First-principles data

r²SCAN run on orthorhombic Sc4BSe3 in #65 finished: density of states within about 0.2 eV of the Fermi energy = 0.283 states/eV per atom
r²SCAN run on cubic InRhPdZn in #216, in the CdRhPdZn lattice finished: calculated electronic band gap = 0.00 eV
HSE run on monoclinic MgCdTe2 in #8 finished: calculated electronic band gap = 2.33 eV
PET-OMAD-S (machine-learned potential) run on tetragonal In4AlAs5 in #119 finished: mean atomic volume = 27.1 A^3/atom
GLLB-SC run on rhombohedral zinc silicon nitride in #166 finished: me* = 0.45 m₀
GGA-PBEsol run on rhombohedral LiAgBiAsO6 in #146 finished: mean atomic volume = 12.6 A^3/atom
GW (G0W0 from PBE) run on tetragonal InAlN2 in #115, under 3 GPa pressure finished: calculated electronic band gap = 2.20 eV; vs experimental value: Al0.5In0.5N (alloy, wurtzite, P63mc): optical gap 2.56 eV (film, sputtered on sapphire, degenerate n-type 10^20-10^21 cm-3, Burstein-Moss shifted)
HSE run on tetragonal ZrTaNb2Ge2 in #99 finished: frequency of the lowest Γ-point optical mode (negative values denote imaginary frequencies) = 62.00 cm⁻¹
PET-OMAD-S (machine-learned potential) run on InAl5As3Sb3 in P3m1 finished: mean atomic volume = 26.8 A^3/atom
revTPSS run on La2Cu2SbP in P-6m2, on the lattice of La2Pt2SbP finished: density of states within about 0.2 eV of the Fermi energy = 0.886 states/eV per atom
HSE06+BSE run on rhombohedral Na2BaSnCl6 in #146 finished: lowest direct exciton binding energy = 0.913 eV, EX (lowest bright state) = 3.858 eV, n(589 nm) with excitonic effects = 2.018
SCAN run on tetragonal LaIrGa3 in #107 finished: density of states within about 0.2 eV of the Fermi energy = 0.532 states/eV per atom